First-principles data

When Ca on Ga's site next to interstitial H in wurtzite GaN [P63mc] (charge +1, spin 1/2, about C1 symmetry, nucleus: Ga with 4 N at 1.93 to 1.95 Å, 4.69 Å from the atom with the most spin) is calculated with PBEsol on HSE06 geometries (remark: the sign means little, as η is near 1), the quadrupole coupling eQVzz/h of ⁶⁹Ga is -4.12 MHz.